Computed values

When AuIr₃Y₄ (P4/mmm) (1.5 GPa) is calculated with HSE (remark: doubtful), the density of states N(E) averaged over approximately E_F ± 0.2 eV is 0.343 states/eV per atom.
When NiPd₂Fe (P2/m) is calculated with MN15-L, the density of states N(E) averaged over approximately E_F ± 0.2 eV is 0.775 states/eV per atom, the mean Fermi velocity ⟨v_F⟩ is 3.703 10⁵ m/s, the spin polarization near the Fermi level is -67.99 % and the largest atomic spin magnetic moment is 3.437 μB.